DFT results

Formula & System & Theory & Remark & Result \\
\hline
3-atom Ir cluster on the bare TiN(100) surface & most stable 3D or vertical isomer & r2SCAN+rVV10 & - & d$_{min}$(Ir-Ir) in the cluster 2.38 Å; shortest adsorbate–N(surface) distance 1.96 Å; Bader charge transfer from the cluster to the support (positive when the cluster loses electrons) -1.30 e; net spin magnetisation of the cluster by Hirshfeld partitioning 0.0 Bohr magnetons; cluster–support adhesion energy, E$_{adh}$ (gas-phase cluster fixed in the adsorbed geometry as reference, positive for binding) 8.77 eV \\
adsorbed Ir cluster of size n = 3 on Mo(110) & lowest-energy structure lying parallel to the surface & r2SCAN+rVV10 & - & d$_{min}$(Ir-Ir) in the cluster 2.71 Å; shortest adsorbate–Mo(surface) distance 2.42 Å; Bader charge transfer from the cluster to the support (positive when the cluster loses electrons) -2.29 e; net spin magnetisation of the cluster by Hirshfeld partitioning 0.0 Bohr magnetons; cluster–support adhesion energy, E$_{adh}$ (gas-phase cluster fixed in the adsorbed geometry as reference, positive for binding) 17.18 eV \\
2-atom Ir cluster on the bare GaN(10$\bar{1}$0) surface & lowest-energy structure lying parallel to the surface & r2SCAN+rVV10 & - & d$_{min}$(Ir-Ir) in the cluster 2.40 Å; shortest adsorbate–N(surface) distance 1.98 Å; Bader charge transfer from the cluster to the support (positive when the cluster loses electrons) -0.06 e; net spin magnetisation of the cluster by Hirshfeld partitioning 0.1 Bohr magnetons; cluster–support adhesion energy, E$_{adh}$ (gas-phase cluster fixed in the adsorbed geometry as reference, positive for binding) 5.91 eV \\
a 6-atom Ir cluster on Ag(111) & lowest flat-lying form & r2SCAN+rVV10 & - & d$_{min}$(Ir-Ir) in the cluster 2.38 Å; shortest adsorbate–Ag(surface) distance 2.65 Å; Bader charge transfer from the cluster to the support (positive when the cluster loses electrons) -0.77 e; net spin magnetisation of the cluster by Hirshfeld partitioning 0.6 Bohr magnetons; cluster–support adhesion energy, E$_{adh}$ (gas-phase cluster fixed in the adsorbed geometry as reference, positive for binding) 10.06 eV \\
a 5-atom Ir cluster on α-cristobalite SiO2(101) with 4.9 F per nm² & lowest heaped or upright form & r2SCAN+rVV10 & - & d$_{min}$(Ir-Ir) in the cluster 2.31 Å; shortest adsorbate–F(surface) distance 2.23 Å; Bader charge transfer from the cluster to the support (positive when the cluster loses electrons) 0.12 e; net spin magnetisation of the cluster by Hirshfeld partitioning 4.8 Bohr magnetons; cluster–support adhesion energy, E$_{adh}$ (gas-phase cluster fixed in the adsorbed geometry as reference, positive for binding) 1.68 eV \\
Ir_5/ZnO(10$\bar{1}$0) (wurtzite, bare surface) & lowest-energy structure lying parallel to the surface & r2SCAN+rVV10 & the flat form isn't level & d$_{min}$(Ir-Ir) in the cluster 2.34 Å; shortest adsorbate–O(surface) distance 2.07 Å; Bader charge transfer from the cluster to the support (positive when the cluster loses electrons) 0.13 e; net spin magnetisation of the cluster by Hirshfeld partitioning 3.0 Bohr magnetons; cluster–support adhesion energy, E$_{adh}$ (gas-phase cluster fixed in the adsorbed geometry as reference, positive for binding) 7.65 eV \\
4-atom Ir nanocluster on the CH$_{3}$-capped Si(111) surface, one CH$_{3}$ per top Si atom & lowest-energy structure lying parallel to the surface & r2SCAN+rVV10 & - & d$_{min}$(Ir-Ir) in the cluster 2.31 Å; shortest adsorbate–H(surface) distance 3.02 Å; Bader charge transfer from the cluster to the support (positive when the cluster loses electrons) -0.16 e; net spin magnetisation of the cluster by Hirshfeld partitioning 7.6 Bohr magnetons; cluster–support adhesion energy, E$_{adh}$ (gas-phase cluster fixed in the adsorbed geometry as reference, positive for binding) 0.71 eV \\